Calculated properties

We ran r2SCAN on r2SCAN+rVV10 geometries on a Si atom (in C4H13N2Si; bonded to H and 2 N, and to O of the surface) of reacted SiH(NMe2)3 (split into C4H13N2Si (on O) and C2H6N (on Si)) on dried a-SiO$_{2}$ slab with a free OH coverage of 1.4 nm⁻² and strained Si exposed at the surface (at a coverage of 0.69/nm²) (remark: one small patch, and a learned potential made the glass; the surface is metastable, as it has a lower form; other products may be lower) and found that its Bader charge of Si (ground state) is 3.02 e, its Bader charge of Si (with the core hole, counting its charge) is 2.83 e and its adsorbate's gain of Bader electrons with the core hole (which overstates the charge transfer) is 0.22.
When a surface Si atom (bonded to H and 3 Si; 0.3 Å below the adsorbate-free surface's top heavy atom) beside reacted EtSH (split into C2H5S (on Si) and H (on Si)) on bare Si(100) p(2×2) surface with tilted dimers (at a coverage of 0.85/nm²) is calculated with r2SCAN on r2SCAN+rVV10 geometries (remark: other products may be lower), the Bader charge of Si (ground state) is 0.68 e and the Bader charge of Si (with the core hole, counting its charge) is -0.70 e.
When a surface Si atom (bonded to 3 N, and to N of the adsorbate; 1.3 Å below the adsorbate-free surface's top heavy atom) beside intact adsorbed Hf(NMe2)4 on amorphous Si$_{3}$N$_{4}$ surface with 4.3 NH$_{2}$ and 4.3 NH groups per nm² (at a coverage of 0.86/nm²) is calculated with r2SCAN on r2SCAN+rVV10 geometries (remark: one small patch, and a learned potential made the glass; the surface is metastable, as it has a lower form; a bond of the surface opens), the Bader charge of Si (ground state) is 3.05 e and the Bader charge of Si (with the core hole, counting its charge) is 2.95 e.
When a Si atom (in C6H18N3Si; bonded to 3 N, and to O of the surface) of reacted SiH(NMe2)3 (split into C6H18N3Si (on O) and H (on Ru)) on Ru(0001)-(2×2) with 0.25 ML of O in hcp sites (at a coverage of 0.99/nm²) is calculated with r2SCAN on r2SCAN+rVV10 geometries (remark: other products may be lower), the Bader charge of Si (ground state) is 3.11 e, the Bader charge of Si (with the core hole, counting its charge) is 3.13 e and the adsorbate's gain of Bader electrons with the core hole (which overstates the charge transfer) is 0.54.
We ran r2SCAN on r2SCAN+rVV10 geometries on a surface Si atom (bonded to 3 Co, and to S of the adsorbate; 0.2 Å above the adsorbate-free surface's top heavy atom) beside adsorbed atomic S on uncovered (111) face of CoSi$_{2}$ with a terminal silicon–cobalt–silicon trilayer (at a coverage of 0.91/nm²) (remark: a bond of the surface opens) and found that its Bader charge of Si (ground state) is 0.69 e and its Bader charge of Si (with the core hole, counting its charge) is -0.05 e.
When a surface Si atom (bonded to 4 Ni and Si, and to Cl of the adsorbate; 0.1 Å above the adsorbate-free surface's top heavy atom; one of 3 alike) beside reacted InCl3 (split into In (on Ni) and 3 × Cl (on Si)) on bare Pnma-NiSi(010) (shortest cell edge along b) (at a coverage of 0.89/nm²) is calculated with r2SCAN on r2SCAN+rVV10 geometries (remark: the thin slab distorts; the surface is metastable, as it has a lower form; other products may be lower), the Bader charge of Si (ground state) is 0.82 e and the Bader charge of Si (with the core hole, counting its charge) is 0.03 e.
We ran r2SCAN on r2SCAN+rVV10 geometries on a surface Si atom (bonded to 2 Si and 4 Ti, and to Si of the adsorbate; 0.1 Å above the adsorbate-free surface's top heavy atom; one of 2 alike) beside reacted SiH2I2 (split into SiH2 (on Si and Ti) and 2 × I (on Ti)) on bare TiSi$_{2}$ (001) substrate (C54 phase) (at a coverage of 0.64/nm²) (remark: the thin slab distorts; the surface is metastable, as it has a lower form; other products may be lower) and found that its Bader charge of Si (ground state) is -0.38 e and its Bader charge of Si (with the core hole, counting its charge) is -1.22 e.
When Si on the W site in ditungsten carbide (P$\bar{3}$1m, trigonal) is calculated with DFT (r2SCAN), the Bader charge of Si is 1.52 e, the magnetic moment of Si is 0.0 μB, the relaxation volume is -2.5 Å³, the shortest Si-C distance is 1.99 Å and the shortest Si-W distance is 2.51 Å.
We ran DFT (r2SCAN) on a defect pair of F on the C site and B on the C site in 4H-silicon carbide (P6$_{3}$mc, hexagonal) (4H polytype, charge +2, on the C site with 4 Si at 1.89 Å and the C site with 4 Si at 1.88 to 1.90 Å, atom: Si with 2 C at 1.82 to 1.83 Å and 1 B at 1.84 Å, 1.8 Å from the defect) and found that its Bader charge of Si (ground state) is 2.40 e and its change in the Bader charge of Si (from the perfect crystal) is -0.34 e.